{"compound": "short-circuited TaN(111)/Hf₀.₅Zr₀.₅O₂(001)/TaN(111) capacitor with a polar Pca2_1 film and Ta-terminated electrodes", "system": "8 cation planes thick, ordered alloy, rock-salt TaN strained to fit the film, abrupt single-domain model, polarization counted from cubic fluorite, with 1 O removed for each outermost cation at its top interface, at the bottom electrode", "method": "TASK on r²SCAN+rVV10 geometries", "remark": "the same calculation in r2SCAN+rVV10 missed its lab check; an electrode reconstructed; includes any change in the interface's bonding", "change in the electron barrier on polarization switching (pointing away from the electrode minus toward it) [eV]": -0.98}
{"compound": "orthorhombic (Pca2_1) Hf₀.₅Zr₀.₅O₂(001) ferroelectric capacitor with W(110) electrodes at zero bias", "system": "8 cation planes thick, ordered alloy, bcc W strained to fit the film, abrupt single-domain model, polarization counted from cubic fluorite, with 1/2 O added for each outermost cation at its top interface, at the bottom electrode", "method": "PBEsol on r²SCAN+rVV10 geometries", "remark": "the same calculation in r2SCAN+rVV10 missed its lab check; includes any change in the interface's bonding", "change in the electron barrier on polarization switching (pointing away from the electrode minus toward it) [eV]": -0.47}
{"compound": "a shorted capacitor of polar (Pca21) Hf0.5Zr0.5O2 (001) between Mo(110) electrodes", "system": "8 cation planes thick, ordered alloy, bcc Mo strained to fit the film, abrupt single-domain model, polarization counted from cubic fluorite, with Ti in place of all the outermost cations at its top interface, at the top electrode", "method": "LDA on r²SCAN+rVV10 geometries", "remark": "the same calculation in r2SCAN+rVV10 missed its lab check; includes any change in the interface's bonding", "change in the electron barrier on polarization switching (pointing away from the electrode minus toward it) [eV]": -0.88}
{"compound": "metal-ferroelectric-metal stack of (001)-oriented P4mm KNbO₃ and Fe(001) electrodes at zero bias", "system": "film: 17 cation layers, termination: KO, electrodes: Fe (bcc) strained to the film, model: abrupt single-domain", "method": "PBEsol on r²SCAN+rVV10 geometries", "remark": "the same calculation in r2SCAN+rVV10 missed its lab check; sensitive to the k-mesh; carriers spilled into the film in r2SCAN+rVV10, so barriers and fields reflect a pinned band edge, not the interface; includes any change in the interface's bonding", "change in the electron barrier on polarization switching (pointing away from the electrode minus toward it) [eV]": 0.69}
{"compound": "short-circuited TiN(111)/Hf₀.₅Zr₀.₅O₂(001)/TiN(111) capacitor with a polar Pca2_1 film and Ti-terminated electrodes", "system": "8 cation planes thick, ordered alloy, rock-salt TiN strained to fit the film, single domain, polarization counted from cubic fluorite, with Si in place of all the outermost cations at its top interface, at the top electrode", "method": "RPBE on r²SCAN+rVV10 geometries", "remark": "the same calculation in r2SCAN+rVV10 missed its lab check; an interface reacted; includes any change in the interface's bonding", "change in the electron barrier on polarization switching (pointing away from the electrode minus toward it) [eV]": 1.06}
{"compound": "a shorted capacitor of wurtzite Al0.67Sc0.33N (0001) on Al(111) and under Ru(0001)", "system": "8 cation planes thick, ordered alloy with zigzag chains of the rarer cation, fcc Al and hcp Ru strained to fit the film, abrupt single-domain model, at the bottom electrode", "method": "PBEsol with a finer k-mesh on r²SCAN+rVV10 geometries", "remark": "the same calculation in r2SCAN+rVV10 missed its lab check; an electrode reconstructed; includes any change in the interface's bonding", "change in the electron barrier on polarization switching (pointing away from the electrode minus toward it) [eV]": 0.10}
{"compound": "a shorted capacitor of polar (Pca21) Hf0.5Zr0.5O2 (111) between Rh(111) electrodes", "system": "6 cation planes thick, ordered alloy, fcc Rh strained to fit the film, abrupt single-domain model, polarization counted from cubic fluorite, with 1/2 O removed for each outermost cation at its top interface, at the top electrode", "method": "TASK on r²SCAN+rVV10 geometries", "remark": "the same calculation in r2SCAN+rVV10 missed its lab check; includes any change in the interface's bonding", "change in the electron barrier on polarization switching (pointing away from the electrode minus toward it) [eV]": -0.09}
{"compound": "parallel-plate capacitor of wurtzite-type Al₀.₆₇Sc₀.₃₃N(0001) with both Mo(110) plates grounded", "system": "8 cation planes thick, ordered alloy with zigzag chains of the rarer cation, bcc Mo strained to fit the film, abrupt single-domain model, with Hf in place of all the outermost cations at its top interface, at the bottom electrode", "method": "RPBE on r²SCAN+rVV10 geometries", "remark": "the same calculation in r2SCAN+rVV10 missed its lab check; includes any change in the interface's bonding", "change in the electron barrier on polarization switching (pointing away from the electrode minus toward it) [eV]": -0.52}